Calculated properties

[PBE] LuYO3 (space group R32), -2% biaxial strain in the (11-20) plane: total energy per atom referenced to zero strain = 8.780 meV atom⁻¹, ⟨σ∥⟩ (tension positive) = -4.767 GPa
[SevenNet-l3i5+D3(BJ) (machine-learned potential)] MgZnHgTe3 (space group Imm2), +2% biaxial strain in the (001) plane, other dimensions held: total energy per atom referenced to zero strain = 6.714 meV atom⁻¹, ⟨σ∥⟩ (tension positive) = 1.598 GPa
[PET-OMat-S (machine-learned potential)] Ta3NbO10 (space group Pm), +1.5% uniaxial strain along [001]: total energy per atom referenced to zero strain = 2.157 meV atom⁻¹, stress along the uniaxial loading direction (positive for tension) = 3.238 GPa
[LDA] Fe3VN (space group P4/mmm), -1.5% biaxial strain in the (110) plane, other dimensions held (remark: doubtful): total energy per atom referenced to zero strain = 9.762 meV atom⁻¹, ⟨σ∥⟩ (tension positive) = -10.78 GPa
[LDA] Sn2Pb5S5Se2 (space group R3m), +3% biaxial strain in the (10-10) plane: total energy per atom referenced to zero strain = 12.52 meV atom⁻¹, ⟨σ∥⟩ (tension positive) = 2.409 GPa
[GFN1-xTB (tight binding)] Si5CGe4 (space group I-4m2), -1% biaxial strain in the (001) plane: total energy per atom referenced to zero strain = 1.983 meV atom⁻¹, ⟨σ∥⟩ (tension positive) = -1.519 GPa
[PBEsol] cubic perovskite TiSrO3, +1.6% biaxial strain in the (001) plane: total energy per atom referenced to zero strain = 6.822 meV atom⁻¹, ⟨σ∥⟩ (tension positive) = 5.814 GPa
[PBEsol] Ga3PSb2 (space group Imm2), -1.2% biaxial strain in the (010) plane: total energy per atom referenced to zero strain = 3.207 meV atom⁻¹, ⟨σ∥⟩ (tension positive) = -1.599 GPa
[PBEsol] ordered AlP0.25As0.75 (space group Amm2), -1.6% biaxial strain in the (001) plane: total energy per atom referenced to zero strain = 4.161 meV atom⁻¹, ⟨σ∥⟩ (tension positive) = -1.880 GPa
[rev-vdW-DF2] double perovskite NbYBa2O6, +2% biaxial strain in the (111) plane, other dimensions held: total energy per atom referenced to zero strain = 12.15 meV atom⁻¹, ⟨σ∥⟩ (tension positive) = 6.041 GPa
[MACE-MPA-0 (machine-learned potential)] Mo3Nb3C4 (space group P4mm), -0.8% biaxial strain in the (001) plane: total energy per atom referenced to zero strain = 2.875 meV atom⁻¹, ⟨σ∥⟩ (tension positive) = -4.712 GPa
[MEAM (force field)] Ni2CoMn (space group Pmmm), -3% uniaxial strain along [001]: total energy per atom referenced to zero strain = 7.102 meV atom⁻¹, stress along the uniaxial loading direction (positive for tension) = -7.062 GPa
[r2SCAN] Pt2SnSi (space group Pmn21), +1% biaxial strain in the (001) plane (remark: doubtful): total energy per atom referenced to zero strain = 2.577 meV atom⁻¹
[PET-OMat-S (machine-learned potential)] rock-salt ScN (space group Fm-3m), -2.4% uniaxial strain along [110]: total energy per atom referenced to zero strain = 8.085 meV atom⁻¹, stress along the uniaxial loading direction (positive for tension) = -9.490 GPa
[Stillinger-Weber (force field)] MoSSe, sheet, +1.6% uniaxial strain in its plane, at right angles to a shortest lattice vector, other dimensions held: total energy per atom referenced to zero strain = 2.399 meV atom⁻¹, uniaxial stress as force per unit width (positive for tension) = 1.583 N/m
[MACE-MPA-0 (machine-learned potential)] FeCoNi (space group Imm2), +3% biaxial strain in the (001) plane: total energy per atom referenced to zero strain = 19.35 meV atom⁻¹, ⟨σ∥⟩ (tension positive) = 8.877 GPa
[bond-order (force field)] zinc-blende ZnTe, +2% biaxial strain in the (001) plane: total energy per atom referenced to zero strain = 4.161 meV atom⁻¹, ⟨σ∥⟩ (tension positive) = 1.156 GPa
[PBE] ordered AlP0.5As0.5 (space group P3m1), -3% uniaxial strain along [0001]: total energy per atom referenced to zero strain = 8.919 meV atom⁻¹, stress along the uniaxial loading direction (positive for tension) = -4.257 GPa
[rigid-ion Morse (force field)] Zn2SiO4 phase II, +3.6% uniaxial strain along [001], other dimensions held: total energy per atom referenced to zero strain = 9.082 meV atom⁻¹, stress along the uniaxial loading direction (positive for tension) = 6.989 GPa
[rigid-ion Morse (force field)] Ti2AlCuO6 (space group R3), -1.2% biaxial strain in the (0001) plane: total energy per atom referenced to zero strain = 4.003 meV atom⁻¹, ⟨σ∥⟩ (tension positive) = -5.776 GPa
[PET-OMat-S (machine-learned potential)] Zr3S4 (space group Cmmm), +1.5% biaxial strain in the (100) plane: total energy per atom referenced to zero strain = 4.677 meV atom⁻¹, ⟨σ∥⟩ (tension positive) = 2.481 GPa
[PET-OMat-S+D3(BJ) (machine-learned potential)] moissanite-6H (SiC), +2% biaxial strain in the (0001) plane: total energy per atom referenced to zero strain = 14.65 meV atom⁻¹, ⟨σ∥⟩ (tension positive) = 10.94 GPa
[PBEsol] FeB2 (space group P6/mmm), +2.4% uniaxial strain along [0001], other dimensions held (remark: doubtful): total energy per atom referenced to zero strain = 4.455 meV atom⁻¹
[MACE-MPA-0 (machine-learned potential)] ordered W0.5Mo0.5Ru3 (space group P-6m2), -4.5% biaxial strain in the (11-20) plane: total energy per atom referenced to zero strain = 123.0 meV atom⁻¹, ⟨σ∥⟩ (tension positive) = -28.62 GPa